First-principles data

According to r2SCAN+rVV10, Rh3/Cu(100) (most stable three-dimensional or standing geometry) has a minimum intra-cluster Rh-Rh bond length of 2.41 Å, a min. distance to a surface copper atom of 2.43 Å, a net Bader charge of the cluster of -0.42 e, a cluster-projected net spin moment, Hirshfeld scheme of 2.0 μB and a binding energy of the cluster to the surface, relative to the free cluster in the same frozen geometry (positive if bound) of 6.28 eV.
At the r2SCAN+rVV10 level, Rh_2/α-cristobalite SiO2(101) with 4.9 single Si–OH groups per nm² (most stable three-dimensional or standing geometry) shows a minimum intra-cluster Rh-Rh bond length of 2.24 Å, a min. distance to a surface hydrogen atom of 2.22 Å, a net Bader charge of the cluster of 0.14 e, a cluster-projected net spin moment, Hirshfeld scheme of 3.9 μB and a binding energy of the cluster to the surface, relative to the free cluster in the same frozen geometry (positive if bound) of 1.28 eV.